Calculated properties

| formula | case | theory | remark | intensity-weighted ⟨ν̃_harm⟩ [cm⁻¹] | anharmonic wavenumber estimated from a Morse potential [cm⁻¹] | harmonic frequency with H replaced by D [cm⁻¹] |
|---|---|---|---|---|---|---|
| α-cristobalite SiO2(101) surface with 4.9 single silanol groups per nm² | band of the antisymmetric C-H stretch of CH3 bonded to N (the lower in wavenumber of 2 such; 3 modes per cell) at the reacting site after the step Zn-O-H* + Hf(NMe2)4 → Zn-O-Hf(NMe2)3* + HNMe2 (earlier: ZnMe2 binds at O-H and loses Me as CH4, then H2O replaces the grafted group's Me with OH, releasing CH4), computational cell 1.6 nm² in area | r2SCAN+rVV10 | such values missed their lab check in r2SCAN+rVV10; the product may have lower forms | 2978 | 2847 | 2206 |